CsMo$_{3}$S$_{3}$ (P6$_{3}$/m), (0001) slab, 8.8 Å thick film | hybrid DFT (HSE06) | theoretical E$_{gap}$: 0.22 eV